Calculated properties

r2SCAN+D3(BJ) gives InAlTe3 (space group P21/m) (+1.2% shear strain between [010] and [001]) (remark: without LO-TO splitting) a top zone-centre optical mode of 398 cm^-1.
PBEsol gives tetragonal Ta2VC2Si (space group #107) a volume of 13 Å^3/atom.
LDA gives orthorhombic yttrium monoaluminate (space group #74) a calculated E_g (direct) of 4.257 eV.
PET-MAD-S 1.6 (machine-learned potential) gives rhombohedral TiSn3S6Se2 (space group #166) a bulk modulus B_0 of 46 GPa.
DD-RSH-CAM+SOC gives rhombohedral Ca4MgSe5 (space group #166) a calculated bandgap energy of 3.5 eV.
GLLB-SC gives rhombohedral ScBiSbInO6 (space group #146) a calculated bandgap energy of 5.3 eV.
HSE06 gives ZrNbSi2Sb2 (space group P4mm) an elastic constant C33 of 264.0 GPa, an elastic constant C44 of 114.3 GPa, a Poisson's ratio from the Hill-averaged bulk and shear moduli of 0.191, a longitudinal wave speed c_L in a polycrystal of 6.188 km s⁻¹, an aggregate shear-wave velocity V_S of 3.825 km s⁻¹ and a Debye temperature from elastic constants of 470.9 K.
r2SCAN gives hexagonal ZnTi5 (space group #187) a bulk resistivity at room temperature of 63 μΩ cm.
r2SCAN+rVV10 predicts that orthorhombic SnPb3S3Se (space group #47) (remark: doubtful: it includes the strain energy of another functional's geometry) has a formation energy per atom of -0.6 eV/atom.
MVS predicts that trigonal hafnium molybdate (space group #164) has a harmonic mean of the directional hole effective masses of 4.293 m_0.
LDA (VWN) gives Ti3AlN2 (space group P63/mmc) (on the lattice of Ti3GaN2) a DOS near E_F (about ±0.4 eV) of 0.455 states/eV per atom.
MACE-MPA-0 (machine-learned potential) predicts that 27R-SiC (space group R3m) (-3% uniaxial strain along [1-100]) has a ΔE vs. the undeformed cell of 12.20 meV/atom and an applied uniaxial stress (σ > 0 for tension) of -12.35 GPa.